With PBEsol, we obtain for a random distribution of Cu on the Al sublattice of CuAl2 (space group I4/mcm, #140) (2.9 per 100 lattice sites, or 4% of the Al sites) a shortest Cu–Cu distance of 2.37 Å, a shortest Cu–Al distance of 2.50 Å and a shortest Al–Al distance of 2.68 Å. Calculations on a random distribution of Cu on the Al sublattice of RhAl (space group Pm-3m, #221) (2.8 per 100 lattice sites, or 6% of the Al sites) with PBEsol yield a shortest Cu–Cu distance of 2.92 Å, a shortest Cu–Al distance of 2.91 Å, a shortest Cu–Rh distance of 2.56 Å, a shortest Al–Al distance of 2.95 Å, a shortest Al–Rh distance of 2.51 Å and a shortest Rh–Rh distance of 2.94 Å. Calculations on a random distribution of Cu on the Ir sublattice of Ir (space group Fm-3m, #225) (2.9 per 100 lattice sites) with PBEsol yield a shortest Cu–Cu distance of 2.62 Å, a shortest Cu–Ir distance of 2.68 Å and a shortest Ir–Ir distance of 2.67 Å.